Simulation summary

[r2SCAN+U] NaPuCl₄ in P4/mmm: convex hull distance ΔE_hull = 26 meV/atom, D_calc = 4.43 g cm⁻³